First-principles data

According to HSE06 ΔSCF on r²SCAN+rVV10 geometries, a Cl atom (bonded to Si; accepting an H bond from N; one of 2 alike) of intact adsorbed SiH2Cl2 on (10-10) surface of AlN with one OH group bound to each outermost aluminum atom and one hydrogen atom to each outermost nitrogen atom (coverage = 1.08/nm2) (remark: not checked against measurements; the surface is metastable, as it has a lower form) has a Cl 2p3/2 binding energy minus that of Cl bonded to Si in gaseous SiH2Cl2 of -3.31 eV.
At the PBEsol ΔSCF on r²SCAN+rVV10 geometries level, a Cl atom (bonded to Ta, and to Ti of the surface) of intact adsorbed TaCl5 on O-terminated TiN(111) (1 ML of O on the sites of the next N layer, with H on one third of the O atoms) (coverage = 1.08/nm2) (remark: not checked against measurements; an idealized termination; a bond of the surface opens) shows a ΔEB(Cl 2p3/2) + Φ(adsorbate-free surface), relative to the average over 5 Cl bonded to Ta in gaseous TaCl5 of -2.87 eV.